Computed values

r2SCAN run on amorphous phase of In-Ga-Zn-O with 3:2:1 cation stoichiometry, O atom (bonded to 2 In and 1 Ga; 3.30 Å from the defect) at an O vacancy with one H 2.9 Å away (charge -1; as H on metal; the missing O was bonded to 1 In, 1 Ga and 2 Zn; the metals nearest to the vacant site are Ga at 1.7 Å, In at 1.9 Å, Zn at 2.2 Å, Zn at 2.3 Å and In at 3.6 Å) (remark: not checked against measurements; a learned potential made the glass; it may ionize in a larger cell; metals trap two of the electrons, and in HSE06 such forms are almost never as stable as charge +1; without the cell's charged background, about 0.2 eV higher per unit of positive charge; with the core hole its sign may differ) finished: initial-state O 1s core-level binding energy shift relative to the O average in the defect-free film = 0.21 eV, defect-induced initial-state shift in the O 1s binding energy of the same atom = -0.12 eV
RPBE//rev-vdW-DF2 run on cyclo[C(CHCH3)CHCHCHCH]_ad + O_ad → cyclo[C(CHCH2)CHCHCHCH]_ad + OH_ad on the (100) surface of Rh (remark: not checked against measurements) finished: reaction energy at infinite separation of the adsorbed species = -0.29 eV